DFT results

With DD-PBE0 on HSE06 geometries, we obtain for a H_i-V_As pair in gallium arsenide (charge +1, spin 1/2, about Cs symmetry, nucleus: As with 4 Ga at 2.44 to 2.48 Å, 2.48 Å from the atom with the most spin, mean of 2 alike) (remark: this charge is never the stable one) a CQ(⁷⁵As) of 24.5 MHz and a spin density integrated over the atom's Voronoi cell of 0.037 electrons.
Calculations on the point defect As_Si in quartz (silica) (P3_221) (charge 0, spin 1/2, about C2 symmetry, nucleus: As with 4 O at 1.74 to 1.82 Å, part of the defect and with the most spin) with r2SCAN on HSE06 geometries (remark: this charge is never the stable one) yield a CQ(⁷⁵As) of -72.8 MHz and a spin density integrated over the atom's Voronoi cell of 0.391 electrons.